Computed values

Q: What does r2SCAN give for NaSrHfNbO₆ in #216 (+3% (001) biaxial strain) (remark: doubtful)?
A: The hole mass (harmonic mean over directions) is 1.531 m_e.

Task: estimate the MACE-MPA-0 (machine-learned potential) result for Nb3Mo3Ni2 in P4mm.
Answer: shear modulus (Hill average) 47.12 GPa, Young's modulus (Hill average) 130.8 GPa, elastic constant C11 275.9 GPa, elastic constant C12 110.1 GPa, elastic constant C13 175.3 GPa and elastic constant C33 293.0 GPa

Q: What does LDA give for tungsten iron arsenide (W₂Fe₃As) in #194 (120° spin structure)?
A: The net magnetic moment is 0.00 μB/atom.

Task: estimate the OFR2 result for calcium magnesium oxide (Ca₃MgO) in #221.
Answer: volume 23.9 Å³/atom

Q: What does MACE-MPA-0 (machine-learned potential) give for magnesium tin zinc oxide (MgSnZn₂O₄) in #25?
A: The lowest optical phonon at the zone centre (negative if imaginary) is 88.89 cm⁻¹.

Q: What does r2SCAN give for Ba2ZnAl in Imm2 (-0.75% biaxial strain in the (100) plane)?
A: The mean in-plane stress, positive in tension is -0.496 GPa.

Task: estimate the PBEsol result for GaB₃N₃P in #38.
Answer: density of states within about 0.2 eV of the Fermi level 0.309 states/eV per atom

Q: What does HSE06 give for WRu in Pmma?
A: The computed band gap is 0.00 eV.
In experiments on WRu (phase not stated), the band gap is 0 eV (a metal, no gap).

Q: What does HSE06 give for violet tungsten oxide (W₁₈O₄₉) in #10 (-0.75% (001) biaxial strain)?
A: The density of states within about 0.4 eV of the Fermi level is 0.159 states/eV per atom, the energy relative to the unstrained cell is 2.455 meV/atom and the mean in-plane stress, positive in tension is -4.024 GPa.

Q: What does PBEsol give for intermetallic Y₅LiIn₄ in #123 ([100] axis strained uniaxially by +0.8%)?
A: The volume is 25.2 Å³/atom.

Task: estimate the HSE06 result for CaAg₂GeS₃Se in #4 (constrained to the SrAg₂GeS₃Se lattice).
Answer: computed band gap 1.46 eV

Q: What does QSGW give for MgMoN2 in P63/mmc?
A: The computed band gap is 1.42 eV.

Q: What does r2SCAN give for intermetallic ScTaRu in #47?
A: The density of states within about 0.4 eV of the Fermi level is 0.706 states/eV per atom.

Task: estimate the r2SCAN result for BiAs₃Se₆ in #11 (-0.75% (001) biaxial strain).
Answer: mean electron effective mass 0.26 m_e

Task: estimate the MACE-MPA-0 (machine-learned potential) result for intermetallic TaCu₂ in #227 (+0.8% (110) biaxial strain).
Answer: energy relative to the unstrained cell 1.350 meV/atom and mean in-plane stress, positive in tension 1.966 GPa

Task: estimate the PBEsol result for AuBe5-type UNi₅ (biaxially strained by +3% in the (001) plane, cell otherwise fixed) (remark: without LO-TO splitting).
Answer: highest zone-center phonon frequency 369 cm-1

Task: estimate the PBEsol result for intermetallic Fe₃Co₄Ga in #123.
Answer: lattice constant a 3.971 Å, lattice constant c 5.632 Å, density 8.844 g/cm³ and mean distance to the nearest neighbour 2.425 Å

Task: estimate the PET-OMat-S (machine-learned potential) result for iron silicide (Fe₅Si) in #164 (+0.5% (0001) biaxial strain).
Answer: volume 11.2 Å³/atom

Q: What does r2SCAN give for sodium scandium chromium selenide (Na₂ScCrSe₄) in #10 (up-up-down spin configuration)?
A: The net magnetic moment is 0.12 μB/atom.

Task: estimate the HSE06 result for magnesium cadmium mercury telluride (Mg₃Cd₂HgTe₆) in #8 ([100] axis strained uniaxially by +3%).
Answer: computed smallest direct gap 1.719 eV, energy relative to the unstrained cell 3.664 meV/atom and uniaxial stress, positive in tension 1.175 GPa

Task: estimate the PBEsol+SOC result for ytterbium iron oxide (YbFe₂O₄) in #166 (remark: 4f moments left out).
Answer: density of states within about 0.2 eV of the Fermi level 0.714 states/eV per atom, largest spin moment on one atom 3.384 μB and largest orbital moment on one atom, in size 0.075 μB

Task: estimate the LDA result for SnTeSe₄ in #12 (remark: doubtful: it relaxed to a cell whose proportions differ from the given one's by over 8%).
Answer: formation energy -0.19 eV/atom

Q: What does r2SCAN give for LiFeBr₂I₂ in #5 (-0.75% (001) biaxial strain) (remark: doubtful)?
A: The hole mass (harmonic mean over directions) is 1.840 m_e.

Q: What does PET-OMAD-S (machine-learned potential) give for MgCdHg2Se4 in P3m1 (-1% biaxial strain in the (0001) plane)?
A: The energy relative to the unstrained cell is 1.329 meV/atom and the mean in-plane stress, positive in tension is -0.760 GPa.

Task: estimate the LDA result for intermetallic Ir₃Co in #139 ([001] axis strained uniaxially by +1%).
Answer: density of states within about 0.2 eV of the Fermi level 1.228 states/eV per atom, mean Fermi velocity 4.258 10⁵ m/s and largest spin moment on one atom 0.000 μB

Q: What does HSE06 give for YAg3Sb2 in P-3m1 (on the lattice of LaAg3Sb2)?
A: The computed smallest direct gap is 0.643 eV.

Task: estimate the SOGGA result for intermetallic Zr₃PdNi₃Bi₄ in #6.
Answer: density of states within about 0.4 eV of the Fermi level 0.536 states/eV per atom

Q: What does HSE06 give for intermetallic ScPdLiAl in #119?
A: The density of states within about 0.2 eV of the Fermi level is 0.581 states/eV per atom, the mean Fermi velocity is 4.306 10⁵ m/s, the shear modulus (Hill average) is 47.18 GPa, the Young's modulus (Hill average) is 121.5 GPa, the elastic constant C11 is 138.9 GPa and the elastic constant C12 is 73.96 GPa.

Task: estimate the HSE06+D3(BJ) result for Ti4SnS10 in C2/m.
Answer: computed smallest direct gap 1.020 eV

Task: estimate the B3LYP result for C4H16Cl6N2Pt in Immm.
Answer: computed smallest direct gap 3.962 eV

Q: What does r2SCAN give for strontium cobalt antimonide (Sr₂Co₃Sb₄) in #115?
A: The volume is 23.1 Å³/atom.

Q: What does PBEsol+DMFT give for MnN₂Se₂ in #164 (+1.5% (0001) biaxial strain)?
A: The largest lasting moment of a d shell in the paramagnet is 3.395 μB and the largest instantaneous moment of a d shell is 3.605 μB.